DFT results

## SrCuGaN (space group P4/nmm)
PET-MAD-S 1.6 (machine-learned potential) results
mean atomic volume: 17 Å³/atom

## Be2Mg2Se3Te (space group R3m), -1% strain applied along the [1-100] axis
PBEsol results
mean atomic volume: 23 Å³/atom

## Mg5ZnO6 (space group R32), ε_biax = +1% in the (0001) plane
rigid-ion Morse (force field) results
mean atomic volume: 11 Å³/atom

## LaRhSn3 (space group I4mm)
PET-OMAD-S (machine-learned potential) results
lowest Γ-point phonon frequency excluding acoustic modes (imaginary reported as negative): 60.56 cm⁻¹

## cubic magnesium silicide
PBEsol results
lowest Γ-point phonon frequency excluding acoustic modes (imaginary reported as negative): 260.2 cm⁻¹

## ordered GaP0.2As0.8 (space group I-4m2), ε_biax = +1.6% in the (001) plane
HSE06 results
ε_⊥ (normal to the (001) plane): -1.367 %

## Rb4Pt2S2TeSe (space group Cm)
PBEsol results
remark: doubtful
electron effective mass m*: 0.59 m_0

## BeZn4SeTe4 (space group Imm2), ε_biax = +0.75% in the (001) plane
DD-r2SCANH+SOC results
calculated E_gap: 2.5 eV